Simulation summary

Compound  Space group  System  Theory  Remark  Top optical phonon [cm⁻¹]  experiment
orthorhombic VIr<sub>2</sub>TaO<sub>8</sub>  Cmm2, no. 35  -  SevenNet-0 (machine-learned potential)  without LO-TO splitting  680  -
hcp Mg  P63/mmc  +2% biaxial strain in the (0001) plane  DFT-PBEsol  without LO-TO splitting  258  unstrained Mg (hcp, P63/mmc): highest zone-centre phonon 7.23 THz (290 K, Γ3+ mode, from force-constant fit to measured phonon data)